Calculated properties

## clean (100) surface of TiN, reaction [C5H9O2]* + MoCl5 → Cl* + [C5H9O2]MoCl4* at a full inhibitor layer of pivalic acid (bound by tBuCOOH → C5H9O2* + ½ H2; 3.9 per nm²), less one molecule per cell,, 10 Pa gas pressure, 1.78 nm² cell
transition-state theory on optB88-vdW//r²SCAN+rVV10 results
remark: not checked against measurements; each molecule is taken to wait as the bound ion; from a constrained structure, not a true saddle; the adsorbed precursor is ionized, so this holds only at about one per cell; the final products' energy is unknown; with estimated vibrations
log10 of the net rate per site in s⁻¹, ignoring competing reactions (250 °C): -16.4
log10 of the net rate per site in s⁻¹, ignoring competing reactions (400 °C): -12.6
log10 of the net rate per site in s⁻¹, ignoring competing reactions (550 °C): -10.7

## methylated a-SiO2 (SiOCH model) with 2.8 Si-CH3 and 1.4 OH per nm², reaction [CH3O3S]* + Ru(tmm)(CO)3 → [CH3O3S]Ru(tmm)(CO)2* + CO (Ru(tmm)(CO)3 = tricarbonyl(trimethylenemethane)ruthenium) at a full inhibitor layer of methanesulfonic acid (bound by MeSO3H + OH* → CH3SO3* + H2O; 0.7 per nm²), 10 Pa gas pressure, 1.45 nm² cell
transition-state theory on ωB97M-V//r²SCAN+rVV10 results
remark: not checked against measurements; an unconfirmed saddle; one patch of a glass that a learned potential made; the slab may have a lower form; with estimated vibrations
log10 of the net rate per site in s⁻¹, ignoring competing reactions (150 °C): -16.5
log10 of the net rate per site in s⁻¹, ignoring competing reactions (250 °C): -13.5
log10 of the net rate per site in s⁻¹, ignoring competing reactions (350 °C): -11.4

## amorphous HfO2 with 6.7 OH/nm², reaction PhCOOH → C7H5O2* + H* (by O-H scission; PhCOOH = benzoic acid), 10 Pa gas pressure, 1.19 nm² cell
transition-state theory on r²SCAN+rVV10 results
remark: this method missed its lab check on sticking probabilities; no saddle was found; one patch of a glass that a learned potential made; other bonds change too; the product can fall back, so it assumes a further step that takes 1 s
log10 of the net rate per site in s⁻¹, ignoring competing reactions (150 °C): -1.1
log10 of the net rate per site in s⁻¹, ignoring competing reactions (250 °C): -0.9
log10 of the net rate per site in s⁻¹, ignoring competing reactions (350 °C): -1.4
log10 of the net rate per site in s⁻¹, ignoring competing reactions (450 °C): -3.1

## bare Mo(110), reaction RuCpEt(CO)2 → C9H9O2Ru* + H* (by C-H scission; RuCpEt(CO)2 = dicarbonyl(cyclopentadienyl)(ethyl)ruthenium), 1.12 nm² cell, gas at 10 Pa
transition-state theory on r²SCAN+rVV10 results
remark: this method missed its lab check on sticking probabilities; with estimated vibrations
log10 of the net rate per site in s⁻¹, ignoring competing reactions (150 °C): 4.2
log10 of the net rate per site in s⁻¹, ignoring competing reactions (250 °C): 4.2
log10 of the net rate per site in s⁻¹, ignoring competing reactions (350 °C): 4.1
log10 of the net rate per site in s⁻¹, ignoring competing reactions (450 °C): 4.1

## clean Ru(0001) surface, reaction [C4H9S]* + HfCp(NMe2)3 → NMe2* + [C4H9S]Hf(C5H5)(NMe2)2 (HfCp(NMe2)3 = (cyclopentadienyl)tris(dimethylamido)hafnium) at a full inhibitor layer of butanethiol (bound by BuSH → C4H9S* + ½ H2; 5.7 per nm²), 10 Pa gas pressure, 1.57 nm² cell
transition-state theory on optB88-vdW//r²SCAN+rVV10 results
remark: not checked against measurements; a structure isn't fully relaxed; a surface atom is drawn up, over an unknown barrier; an inhibitor lifts off the surface, over an unknown barrier; from a constrained structure, not a true saddle; the final products' energy is unknown; with estimated vibrations
log10 of the net rate per site in s⁻¹, ignoring competing reactions (150 °C): -68.3
log10 of the net rate per site in s⁻¹, ignoring competing reactions (250 °C): -56.6
log10 of the net rate per site in s⁻¹, ignoring competing reactions (350 °C): -48.6

## amorphous TiO2 with 4.1 OH per nm², reaction C2H3O2* + H2O → AcOH + OH* at a full inhibitor layer of acetic acid (bound by AcOH + OH* → C2H3O2* + H2O; 4.1 per nm²), 1.46 nm² cell, gas at 10 Pa
transition-state theory on HSE06-D3(BJ)//r²SCAN+rVV10 results
remark: r2SCAN+rVV10 missed its lab check on layers' densities and losses; includes a rearrangement of the surface; one patch of a glass that a learned potential made; the loss may only thin the layer
log10 of the net rate per site in s⁻¹, ignoring competing reactions (150 °C): 0.0
log10 of the net rate per site in s⁻¹, ignoring competing reactions (250 °C): 1.2
log10 of the net rate per site in s⁻¹, ignoring competing reactions (350 °C): 2.0
log10 of the net rate per site in s⁻¹, ignoring competing reactions (450 °C): 2.6

## clean W(110) surface, reaction [C2H6N]* + HfCl4 → Cl* + [C2H6N]HfCl3 at a full inhibitor layer of bis(dimethylamino)dimethylsilane (bound by SiMe2(NMe2)2 → SiC4H12N* + C2H6N*; 1.3 per nm²), 10 Pa gas pressure, 1.48 nm² cell
transition-state theory on optB88-vdW//r²SCAN+rVV10 results
remark: not checked against measurements; with estimated vibrations
log10 of the net rate per site in s⁻¹, ignoring competing reactions (150 °C): -3.2
log10 of the net rate per site in s⁻¹, ignoring competing reactions (250 °C): -2.8
log10 of the net rate per site in s⁻¹, ignoring competing reactions (350 °C): -2.4

## amorphous InGaZnO4 with 6.9 OH/nm², reaction O-H* + Ru(tmm)(CO)3 → O-Ru(CO)3(tmm·H)* (Ru(tmm)(CO)3 = tricarbonyl(trimethylenemethane)ruthenium) at a full inhibitor layer of butanethiol (bound by BuSH + OH* → C4H9S* + H2O; 5.2 per nm²), less one molecule per cell,, 10 Pa gas pressure, 1.16 nm² cell
transition-state theory on r²SCAN+rVV10 results
remark: not checked against measurements; a higher saddle may lie on the way; from a constrained structure, not a true saddle; one patch of a glass that a learned potential made; the product can fall back, so it assumes a further step that takes 1 s; the slab has a lower form; with estimated vibrations
log10 of the net rate per site in s⁻¹, ignoring competing reactions (150 °C): -37.7
log10 of the net rate per site in s⁻¹, ignoring competing reactions (250 °C): -33.1
log10 of the net rate per site in s⁻¹, ignoring competing reactions (350 °C): -30.0

## clean Cu(111) surface, reaction Hf(NEtMe)4 → Hf(NEtMe)3* + NEtMe* (Hf(NEtMe)4 = tetrakis(ethylmethylamido)hafnium) at a full inhibitor layer of acetic acid (bound by AcOH → C2H3O2* + ½ H2; 6.7 per nm²), less one molecule per cell,, 10 Pa gas pressure, 1.48 nm² cell
transition-state theory on r²SCAN+rVV10 results
remark: not checked against measurements; the inhibitors move aside, over an unknown barrier; with estimated vibrations
log10 of the net rate per site in s⁻¹, ignoring competing reactions (150 °C): -12.4
log10 of the net rate per site in s⁻¹, ignoring competing reactions (250 °C): -11.2
log10 of the net rate per site in s⁻¹, ignoring competing reactions (350 °C): -10.3

## amorphous Si3N4 with 4.3 NH2 and 4.3 NH per nm², carrying the product of N-H* + Ru(C6H6)(chd) → N-Ru(C6H6)(chd·H)*, reaction Ru(C6H6)(chd·H)* + H2 → RuH(C6H6)(chd·H)* + H* (with that H on an atom that held the fragment), 10 Pa gas pressure, 1.16 nm² cell
transition-state theory on r²SCAN+rVV10 results
remark: not checked against measurements; a lower path may exist; its edge-sharing tetrahedra may be unusually reactive; one patch of a glass that a learned potential made; the precursor's own reaction is doubtful; the product can fall back, so it assumes a further step that takes 1 s; the slab has a lower form; with estimated vibrations
log10 of the net rate per site in s⁻¹, ignoring competing reactions (150 °C): -5.3
log10 of the net rate per site in s⁻¹, ignoring competing reactions (250 °C): -6.4
log10 of the net rate per site in s⁻¹, ignoring competing reactions (350 °C): -7.1
log10 of the net rate per site in s⁻¹, ignoring competing reactions (450 °C): -7.6

## native oxide of tungsten, modeled as amorphous WO3 with 4.1 OH per nm², reaction Ru(tmm)(CO)3 → C7H5O3Ru* + H* (by C-H scission; Ru(tmm)(CO)3 = tricarbonyl(trimethylenemethane)ruthenium), 10 Pa gas pressure, 1.46 nm² cell
transition-state theory on rev-vdW-DF2//r²SCAN+rVV10 results
remark: this method missed its lab check on sticking probabilities; one patch of a glass that a learned potential made; the product can fall back, so it assumes a further step that takes 1 s; with estimated vibrations
log10 of the net rate per site in s⁻¹, ignoring competing reactions (150 °C): -25.8
log10 of the net rate per site in s⁻¹, ignoring competing reactions (250 °C): -23.6
log10 of the net rate per site in s⁻¹, ignoring competing reactions (350 °C): -22.0
log10 of the net rate per site in s⁻¹, ignoring competing reactions (450 °C): -20.9

## AlN(0001), with NH2 on three in four of the top Al atoms and NH3 on the rest, reaction NH2* + AcOH → OAc* + NH3 (AcOH = acetic acid), 1.00 nm² cell, gas at 10 Pa
transition-state theory on optB88-vdW//r²SCAN+rVV10 results
remark: r2SCAN+rVV10 missed its lab check on sticking probabilities; a lower path may exist; the polar slab has an unscreened field; with estimated vibrations
log10 of the net rate per site in s⁻¹, ignoring competing reactions (150 °C): -27.8
log10 of the net rate per site in s⁻¹, ignoring competing reactions (250 °C): -22.5
log10 of the net rate per site in s⁻¹, ignoring competing reactions (350 °C): -18.9
log10 of the net rate per site in s⁻¹, ignoring competing reactions (450 °C): -16.3

## bare C54-TiSi2(001), reaction Ru(dmbd)(CO)3 → Ru(dmbd)(CO)2* + CO* (Ru(dmbd)(CO)3 = tricarbonyl(2,3-dimethylbutadiene)ruthenium), 1.57 nm² cell, gas at 10 Pa
transition-state theory on r²SCAN+rVV10 results
remark: this method missed its lab check on sticking probabilities; other bonds change too; the product can fall back, so it assumes a further step that takes 1 s; the slab has a lower form
log10 of the net rate per site in s⁻¹, ignoring competing reactions (150 °C): 0.0
log10 of the net rate per site in s⁻¹, ignoring competing reactions (250 °C): -0.2
log10 of the net rate per site in s⁻¹, ignoring competing reactions (350 °C): -0.3
log10 of the net rate per site in s⁻¹, ignoring competing reactions (450 °C): -0.4

## Si(110) slab with one H adsorbed on each Si atom of the top layer, reaction aniline → NHPh* + H* (by N-H scission, opening one of the surface's Si-Si bonds), 10 Pa gas pressure, 1.25 nm² cell
transition-state theory on ωB97M-V//r²SCAN+rVV10 results
remark: r2SCAN+rVV10 missed its lab check on sticking probabilities; the product can fall back, so it assumes a further step that takes 1 s
log10 of the net rate per site in s⁻¹, ignoring competing reactions (150 °C): -13.7
log10 of the net rate per site in s⁻¹, ignoring competing reactions (250 °C): -11.5
log10 of the net rate per site in s⁻¹, ignoring competing reactions (350 °C): -11.4
log10 of the net rate per site in s⁻¹, ignoring competing reactions (450 °C): -11.6

## amorphous Ta2O5 with 4.7 OH/nm², reaction [C5H7O2]* + Ru(EtCp)2 → EtCp* + [C5H7O2]Ru(EtCp)* (Ru(EtCp)2 = bis(ethylcyclopentadienyl)ruthenium) at a full inhibitor layer of acetylacetone (enol) (bound by Hacac + OH* → C5H7O2* + H2O; 3.1 per nm²), 10 Pa gas pressure, 1.27 nm² cell
transition-state theory on optB88-vdW//r²SCAN+rVV10 results
remark: not checked against measurements; a higher saddle may lie on the way; crowded by its periodic images; from a constrained structure, not a true saddle; one patch of a glass that a learned potential made; the constraint may raise the top; the product can fall back, so it assumes a further step that takes 1 s; the slab has a lower form; with estimated vibrations
log10 of the net rate per site in s⁻¹, ignoring competing reactions (150 °C): -42.4
log10 of the net rate per site in s⁻¹, ignoring competing reactions (250 °C): -37.2
log10 of the net rate per site in s⁻¹, ignoring competing reactions (350 °C): -33.7

## amorphous Al2O3 with 7.2 OH/nm², reaction O-H* + InMe3 → O-InMe2* + CH4 (InMe3 = trimethylindium), 10 Pa gas pressure, 1.11 nm² cell
transition-state theory on ωB97M-V//r²SCAN+rVV10 results
remark: r2SCAN+rVV10 missed its lab check on sticking probabilities; includes a surface proton's move; one patch of a glass that a learned potential made; the slab has a lower form; with estimated vibrations
log10 of the net rate per site in s⁻¹, ignoring competing reactions (150 °C): 4.3
log10 of the net rate per site in s⁻¹, ignoring competing reactions (250 °C): 4.3
log10 of the net rate per site in s⁻¹, ignoring competing reactions (350 °C): 4.2
log10 of the net rate per site in s⁻¹, ignoring competing reactions (450 °C): 4.0